Calculated properties

## C2H5* dissociation to C2H4* + H* at the (10-15) surface of ruthenium
optB88-vdW//rev-vdW-DF2 results
remark: the same calculation in rev-vdW-DF2 missed its lab check
activation barrier from the adsorbed reactant: 0.12 eV

## splitting of CHCCC* into co-products CHC* and C2* on the (321) face of molybdenum
optB88-vdW//rev-vdW-DF2 results
remark: the same calculation in rev-vdW-DF2 missed its lab check
activation barrier from the adsorbed reactant: 0.37 eV